r²SCAN predicts that RhOF in P2_1/c has a volume of 11.1 Å³ per atom.